Within r²SCAN-D4//ωB97X-D3(BJ), gaseous Ta(NtBu)(OH) (name: (tert-butylimido)(hydroxo)tantalum) (remark: not checked against measurements) is found to have a vertical ionization potential of 6.56 eV, an adiabatic ionisation energy of 6.44 eV, a vertical electron affinity (VEA) of 0.68 eV, an adiabatic electron affinity E_ea of 0.83 eV and an E(neutral) − E(anion) at the anion's equilibrium geometry of 1.31 eV. gaseous Ge(OH)(dmap) (name: (1-dimethylamino-2-propoxo)(hydroxo)germanium) was studied in ωB97M-V//ωB97X-D3(BJ) (remark: not checked against measurements), where its vertical ionization potential equals 8.29 eV and its adiabatic ionisation energy equals 7.62 eV. gaseous MoF(OH) (name: fluoro(hydroxo)molybdenum) was studied in PBE0-D3(BJ)//ωB97X-D3(BJ) (remark: not checked against measurements), where its vertical ionization potential equals 8.36 eV, its adiabatic ionisation energy equals 7.90 eV and its vertical electron affinity (VEA) equals 0.64 eV. gaseous In(NMe3) (name: (trimethylamine)indium) was studied in r²SCAN-D4//ωB97X-D3(BJ) (remark: not checked against measurements), where its vertical ionization potential equals 4.88 eV and its adiabatic ionisation energy equals 4.85 eV. gaseous TaS (name: tantalum monosulfide) was studied in PBE0-D3(BJ)//ωB97X-D3(BJ) (remark: not checked against measurements; a ground state's spin is unsure), where its vertical ionization potential equals 7.35 eV and its adiabatic ionisation energy equals 7.34 eV. gaseous PO (name: phosphorus monoxide) was studied in PBE0-D3(BJ)//ωB97X-D3(BJ) (remark: not checked against measurements), where its vertical ionization potential equals 8.70 eV, its adiabatic ionisation energy equals 8.60 eV, its vertical electron affinity (VEA) equals 1.14 eV, its adiabatic electron affinity E_ea equals 1.24 eV and its E(neutral) − E(anion) at the anion's equilibrium geometry equals 1.34 eV. gaseous AlMe(SiMe3) (name: methyl(trimethylsilyl)aluminium) was studied in ωB97M-V//ωB97X-D3(BJ) (remark: not checked against measurements), where its vertical ionization potential equals 6.32 eV, its adiabatic ionisation energy equals 5.51 eV, its vertical electron affinity (VEA) equals 0.66 eV, its adiabatic electron affinity E_ea equals 1.13 eV and its E(neutral) − E(anion) at the anion's equilibrium geometry equals 1.44 eV. Within PBE0-D3(BJ)//ωB97X-D3(BJ), gaseous IF (name: iodine monofluoride) (remark: not checked against measurements) is found to have a vertical ionization potential of 10.43 eV, an adiabatic ionisation energy of 10.38 eV, a vertical electron affinity (VEA) of 1.31 eV, an adiabatic electron affinity E_ea of 2.23 eV and an E(neutral) − E(anion) at the anion's equilibrium geometry of 3.30 eV.